Calculated properties

DFT-PBEsol run on AlIn2Ga2N5 [Immm] (remark: doubtful) finished: electron effective mass = 0.24 m0
AM05 run on YBO2Se [Cmc21], under uniaxial strain of -1.2% in the [010] direction finished: electron effective mass = 1.22 m0
PBEsol+D3 run on SrLa2SnO6 [R-3] finished: electron effective mass = 0.49 m0
MS-B86bl run on Mg3ZnSe2Te2 [Pmm2] finished: electron effective mass = 0.21 m0
hybrid DFT (HSE06) run on Pb2HfZrO6 [Fm-3m], same cell size and shape as Pb2HfTiO6 finished: electron effective mass = 0.27 m0
DFT-PBEsol run on Cs4Cu2PSb [Amm2] finished: electron effective mass = 0.45 m0
DFT (r2SCAN) run on Ag3TlZrS4 [P-43m], biaxially strained by +1% in the (001) plane (remark: doubtful) finished: electron effective mass = 0.67 m0
DFT-PBEsol run on SbGa3Se4Te2 [Cm], under uniaxial strain of -0.8% in the [100] direction finished: electron effective mass = 0.46 m0
DFT (LDA) run on B3 BeTe, biaxially strained by +1.6% in the (111) plane finished: electron effective mass = 0.36 m0
hybrid DFT (HSE06) run on C10H8I2N2Pt [C2/c] (remark: doubtful) finished: electron effective mass = 2.67 m0
BLYP run on FeP4 [C2221] finished: electron effective mass = 0.59 m0
TASK run on CdAl4Sb4Se [R3m], +2.4% strain along the [11-20] axis, no transverse cell relaxation finished: electron effective mass = 0.20 m0
DFT-PBEsol run on Sc2S3 [Fddd], under 1.5 GPa (remark: doubtful) finished: electron effective mass = 0.39 m0
DFT (r2SCAN) run on Mg2HgCdSe4 [P31m] finished: electron effective mass = 0.12 m0
DFT-PBEsol run on Li5HCl4 [I4/mmm] finished: electron effective mass = 0.94 m0
DFT (r2SCAN) run on monoclinic AlNbO4, under uniaxial strain of +1.6% in the [010] direction (remark: doubtful) finished: electron effective mass = 1.33 m0